{"compound": "AgCu2PS4", "space_group": "Pmn21", "method": "r²SCAN", "hydrostatic piezoelectric charge coefficient [pC/N]": 0.3, "lowest principal piezoelectric d coefficient (E ∥ polar axis) [pC/N]": -2.54, "maximum shear-mode piezoelectric charge coefficient [pC/N]": 5.6, "highest piezoelectric coupling k² for thickness-shear vibration [%]": 1.3}
{"compound": "Li3ErI6", "space_group": "C2", "method": "r2SCAN+rVV10", "hydrostatic piezoelectric charge coefficient [pC/N]": 6.9, "lowest principal piezoelectric d coefficient (E ∥ polar axis) [pC/N]": -9.49, "maximum shear-mode piezoelectric charge coefficient [pC/N]": 26.1, "highest piezoelectric coupling k² for thickness-shear vibration [%]": 6.6}
{"compound": "CaTe", "space_group": "F-43m", "method": "r2SCAN+rVV10", "hydrostatic piezoelectric charge coefficient [pC/N]": 0.0, "maximum shear-mode piezoelectric charge coefficient [pC/N]": 37.21, "highest piezoelectric coupling k² for thickness-shear vibration [%]": 14.1}
{"compound": "Mg3ZnO4", "space_group": "Cm", "method": "r²SCAN", "hydrostatic piezoelectric charge coefficient [pC/N]": 4.2, "maximum shear-mode piezoelectric charge coefficient [pC/N]": 27.2, "highest piezoelectric coupling k² for thickness-shear vibration [%]": 30.4}
{"compound": "Zn2SnSe4", "space_group": "I-42m", "method": "r²SCAN", "hydrostatic piezoelectric charge coefficient [pC/N]": 0.0, "maximum shear-mode piezoelectric charge coefficient [pC/N]": 4.2, "highest piezoelectric coupling k² for thickness-shear vibration [%]": 0.4}
{"compound": "MgCdTe2", "space_group": "P-4m2", "method": "r2SCAN+rVV10", "hydrostatic piezoelectric charge coefficient [pC/N]": 0.0, "maximum shear-mode piezoelectric charge coefficient [pC/N]": 7.1, "highest piezoelectric coupling k² for thickness-shear vibration [%]": 1.1}
{"compound": "Mg2Zn3SeS4", "space_group": "Cmc21", "method": "r²SCAN", "hydrostatic piezoelectric charge coefficient [pC/N]": 0.2, "lowest principal piezoelectric d coefficient (E ∥ polar axis) [pC/N]": -2.5, "maximum shear-mode piezoelectric charge coefficient [pC/N]": 6.8, "highest piezoelectric coupling k² for thickness-shear vibration [%]": 2.2, "sensor FOM (clamped thin film) [GV/m]": 4.2}
{"compound": "AlN", "method": "r²SCAN", "hydrostatic piezoelectric charge coefficient [pC/N]": 0.9, "lowest principal piezoelectric d coefficient (E ∥ polar axis) [pC/N]": -2.1, "maximum shear-mode piezoelectric charge coefficient [pC/N]": 6.0, "highest piezoelectric coupling k² for thickness-shear vibration [%]": 6.2}
{"compound": "NbCoSn", "space_group": "F-43m", "method": "r²SCAN", "hydrostatic piezoelectric charge coefficient [pC/N]": 0.0, "maximum shear-mode piezoelectric charge coefficient [pC/N]": 21.6, "highest piezoelectric coupling k² for thickness-shear vibration [%]": 10.0}
{"compound": "BaZn(BO3)F", "space_group": "P-6", "method": "r²SCAN", "hydrostatic piezoelectric charge coefficient [pC/N]": 0.0, "maximum shear-mode piezoelectric charge coefficient [pC/N]": 6.4, "highest piezoelectric coupling k² for thickness-shear vibration [%]": 2.0}
{"compound": "Y9Al5S21", "space_group": "R3", "method": "r²SCAN", "hydrostatic piezoelectric charge coefficient [pC/N]": 4.7, "lowest principal piezoelectric d coefficient (E ∥ polar axis) [pC/N]": -3.3, "maximum shear-mode piezoelectric charge coefficient [pC/N]": 11.6, "highest piezoelectric coupling k² for thickness-shear vibration [%]": 2.8}
{"compound": "Sc2TiO5", "space_group": "Cmc21", "method": "r²SCAN", "hydrostatic piezoelectric charge coefficient [pC/N]": 0.2, "lowest principal piezoelectric d coefficient (E ∥ polar axis) [pC/N]": -0.09, "maximum shear-mode piezoelectric charge coefficient [pC/N]": 2.3, "highest piezoelectric coupling k² for thickness-shear vibration [%]": 0.4}
{"compound": "GeSi7", "space_group": "P-43m", "method": "r²SCAN", "hydrostatic piezoelectric charge coefficient [pC/N]": 0.0, "maximum shear-mode piezoelectric charge coefficient [pC/N]": 0.1, "highest piezoelectric coupling k² for thickness-shear vibration [%]": 0.0}
{"compound": "In2SeS2", "space_group": "I41md", "method": "r2SCAN+rVV10", "hydrostatic piezoelectric charge coefficient [pC/N]": 2.5, "lowest principal piezoelectric d coefficient (E ∥ polar axis) [pC/N]": -4.7, "maximum shear-mode piezoelectric charge coefficient [pC/N]": 11.5, "highest piezoelectric coupling k² for thickness-shear vibration [%]": 3.4}
{"compound": "Na2ZnGeO4", "space_group": "Pc", "method": "r²SCAN", "hydrostatic piezoelectric charge coefficient [pC/N]": 3.9, "maximum shear-mode piezoelectric charge coefficient [pC/N]": 26.0, "highest piezoelectric coupling k² for thickness-shear vibration [%]": 22.8}
{"compound": "Na2CdSiO4", "space_group": "I-42m", "method": "r²SCAN", "hydrostatic piezoelectric charge coefficient [pC/N]": 0.0, "maximum shear-mode piezoelectric charge coefficient [pC/N]": 20.2, "highest piezoelectric coupling k² for thickness-shear vibration [%]": 18.3}